First-principles data

fluorinated monoclinic HfO2(-111), with 18.3 F per nm², surface Hf atom (bonded to 4 F and 4 O; 2.2 Å below the adsorbate-free surface's top heavy atom) beside intact adsorbed AsH3, coverage 0.76 per nm² by r2SCAN ΔSCF on r2SCAN+rVV10 geometries (remark: its lab check passed, but had no case like this; the surface is metastable, as it has a lower form; its calibration, in a metal, may not carry over; a bond of the surface opens; less sure for a transition metal in a compound) → Hf 4f7/2 binding energy (referenced to the vacuum level of the adsorbate-free surface, calibrated to one measured line) 24.79 eV